With finite-field PBEsol, we obtain for those unreacted N-H bonds that were held in place (4 per cell) around the step N-H* + Hf(NEtMe)4 → N-Hf(NEtMe)3* + HNEtMe on Si(100)-(2×1), with one NH2 and one H on each dimer, and every NH2 on the same side of the row (1.2 nm² cell) (remark: not checked against measurements; each bond is taken as a local mode) a combined infrared band strength of their stretches prior to the step, for polarisation normal to the surface of 8 km/mol.
Calculations on those unreacted Ge-H bonds that were held in place (7 per cell) around the step Ge-H* + HfCl4 → Ge-Cl* + HfHCl3 on H-terminated Ge(100)-(2×1) (one H per dimer atom) (slab model with a cell area of 1.3 nm²) with finite-field PBEsol (remark: not checked against measurements; the product may have lower forms; each bond is taken as a local mode) yield a sum of the infrared intensities of their stretching vibrations after the step, for light polarized along the surface normal of 132 km/mol.